First-principles data

rutile TiO2 with 1 La for Ti and 1 Sb for Ti in 8 formula units, lowest arrangement found, stress-free, space group C2, the ideal rutile cell's axes a ≤ b by LDA (remark: not checked against measurements; the rutile cell is partly reconstructed; functionals give different forms of the rutile cell; undoped rutile TiO2 comes out much too soft; includes local shifts around the defects) → average polar displacement of Ti along a 0.008 Å, average Ti polar off-centering along b 0.008 Å, average Ti polar off-centering along c 0.000 Å
methylated a-SiO2 (SiOCH model, 2.8 Si-CH3/nm², 1.4 OH/nm²) after the reaction O-H* + MoOCl4 → O-MoOCl3* + HCl, reaction MoOCl3* + H2 → MoHCl3(OH)*, 1.45 nm² cell by optB88-vdW//r2SCAN+rVV10 (remark: not checked against measurements; one patch of a glass that a learned potential made; the reference surface relaxed to a lower form; the slab may have a lower form) → surface reaction barrier starting from the adsorbed state 2.11 eV, ΔETS (vs. separated reactants) 2.00 eV, reaction energy to the adsorbed products relative to the separated reactants (annealed surface) 0.76 eV
amorphous InGaZnO4 of low density (5.53 g/cm³), In atom (bonded to 6 O; 3.14 Å from the defect) at interstitial H (charge +1; as a hydroxyl; nearest metals Zn at 2.4 Å, Ga at 2.6 Å, Ga at 2.6 Å, In at 3.1 Å and Zn at 3.2 Å) by HSE06 on r2SCAN geometries (remark: such values missed their lab check, which had only other elements; a learned potential made the glass) → C_Q (e²qQ/h) of ¹¹⁵In 121 MHz
adsorbed SiH on Ni(111) by rev-vdW-DF2 → net Bader charge of the adsorbate 0.57 e, ΔΦ upon adsorption (1 adsorbate per 0.85 nm²) -0.27 eV, highest adsorbate normal-mode frequency (harmonic approximation) 2093 cm⁻¹
clean Rh(111), C atom (in C6H18HfN3; bonded to 3 H and N; C-N 1.47 Å; one of 5 alike) of the adsorbed product of the step Hf(NMe2)4 → Hf(NMe2)3* + NMe2*, coverage 1.01 per nm² by r2SCAN+rVV10 (remark: the product may have lower forms) → minimum bond distance r_min(C–H) 1.10 Å, maximum bond distance r_max(C–H) 1.11 Å, height above the topmost non-hydrogen atom of the adsorbate-free surface 2.8 Å
bare Mo(110), full inhibitor layer of phenol (bound by phenol → C6H5O* + ½ H2), 1.54 nm² cell, 2.6 molecules per nm² by r2SCAN+rVV10 → vacuum level relative to the Fermi level, E_vac − EF 3.68 eV
copper (Cu) (space group Fm-3m), freestanding 0.72 nm (100) film, 4 atomic layers, with 7.8 Cl atoms/nm² adsorbed in an ordered layer on the top face by r2SCAN → relaxed interlayer spacing d_1,2 (layers numbered from the top) 1.800 Å, relaxed interlayer spacing d_2,3 (layers numbered from the top) 1.814 Å, relaxed interlayer spacing d_3,4 (layers numbered from the top) 1.736 Å
CH3CHCH2 adspecies on the Si termination of TaSi2(10-12) by optB88-vdW//rev-vdW-DF2 (remark: the same calculation in rev-vdW-DF2 missed its lab check on binding energies) → ΔG_ads (harmonic approximation, 200 °C, 10 Pa) 0.36 eV, ΔG_ads (harmonic approximation, 300 °C, 10 Pa) 0.64 eV, ΔG_ads (harmonic approximation, 400 °C, 10 Pa) 0.92 eV
bare W(110), reaction SiH(NMe2)3 → SiH(NMe2)2* + NMe2* (SiH(NMe2)3 = tris(dimethylamino)silane) at a full inhibitor layer of butanethiol (bound by BuSH → C4H9* + S* + ½ H2; 2.7 per nm²), 1.48 nm² cell by optB88-vdW//r2SCAN+rVV10 (remark: not checked against measurements; an unconfirmed saddle; the inhibitors move aside, over an unknown barrier) → ΔETS (vs. separated reactants) 1.09 eV, surface reaction barrier starting from the adsorbed state 2.18 eV, transition-state energy difference between the inhibited and uninhibited surfaces (inhibited − uninhibited, each at its best site) 2.71 eV
wurtzite CoO(0001) with 5.7 bridging OH per nm² (a model of cobalt's native oxide), reaction MoF6 → MoF5* + F*, 1.40 nm² cell, gas at 10 Pa by transition-state theory on HSE06-D3(BJ)//r2SCAN+rVV10 (remark: r2SCAN+rVV10 missed its lab check on sticking probabilities; a higher saddle may lie on the way; a lower path may exist; other bonds change too; the saddle may be that of another motion) → base-10 logarithm of the reactive sticking coefficient, 250 °C 0.0
amorphous Si2N2O with 1.7 NH2, 3.4 OH and 3.4 NH per nm², C atom (in C5HF6O2, which has no bond to the surface; bonded to O and 2 C; one of 2 alike) of reacted hexafluoroacetylacetone (enol) (split into C5HF6O2 (with no bond to the surface) and H (on N)), coverage 0.85 per nm² by PBEsol ΔSCF on r2SCAN+rVV10 geometries (remark: its lab check passed, but had no case like this; one small patch, and a learned potential made the glass; the surface is metastable, as it has a lower form; other products may be lower) → C 1s binding energy (referenced to the vacuum level of the adsorbate-free surface, calibrated to one measured line) 291.63 eV
one added water molecule (whole or as two hydroxyls) in amorphous In-Ga oxide (In:Ga = 1:1), at a site beside a void where it rests at charge 0 as two hydroxyls, with O bonded to In at 2.16 Å, In at 2.16 Å, Ga at 2.17 Å, and O bonded to Ga at 2.09 Å, In at 2.18 Å, Fermi level at the conduction band minimum, against water vapour by HISS (remark: a learned potential made the glass; not checked against measurements, and a related check on crystals missed; without dispersion; one site in one model) → energy of formation for charge state 0 -0.89 eV
interstitial Co in amorphous HfO2, charge 0, mean over cells' lowest sites by r2SCAN (remark: this method missed its lab check; a learned potential made the glass) → shortest interatomic distance from Co 1.96 Å
(001)-oriented polar orthorhombic Hf0.5Zr0.5O2 (space group Pca2_1) between short-circuited (110)-oriented tungsten electrodes, 8 cation planes thick, ordered alloy, bcc W strained to fit the film, abrupt single-domain model, polarization counted from cubic fluorite, with W in place of all the outermost cations and 1 O added for each outermost cation at its top interface, polarized away from the top interface, planes counted from the interface that the polarization points away from by r2SCAN+rVV10 (remark: not checked against measurements; the film became distorted at an interface) → layer-averaged cation Bader charge (cation layer 1) 2.44 e, layer-averaged cation Bader charge (cation layer 2) 2.68 e, layer-averaged cation Bader charge (cation layer 3) 2.67 e, layer-averaged cation Bader charge (cation layer 4) 2.67 e, layer-averaged cation Bader charge (cation layer 5) 2.67 e, layer-averaged cation Bader charge (cation layer 6) 2.67 e
gas-phase dissociative ionization e⁻ + SiHMe → SiMe + H⁺ + 2 e⁻ by PBE0-D3(BJ)//ωB97X-D3(BJ) (remark: not checked against measurements) → thermochemical threshold at 0 K 16.69 eV
a-In–Ga–Zn–O with cation ratio In:Ga:Zn = 1:1:2, Zn atom (neighbours O at 1.88, 1.91 and 2.00 Å; H at 1.80 Å; nearest metal In at 3.05 Å; 1.8 Å from the defect) at an O vacancy holding two H (charge +2; as one H on metal and a hydroxyl; the missing O was bonded to 1 In, 1 Ga and 2 Zn; nearest metals In at 2.0 Å, Zn at 2.2 Å, Zn at 2.4 Å, Ga at 2.6 Å and Zn at 3.5 Å) by HSE06 on r2SCAN geometries (remark: such values missed their lab check; a learned potential made the glass; includes a lasting rearrangement of the glass) → QCC C_Q for Zn-67 -29.1 MHz, quadrupolar asymmetry 0.28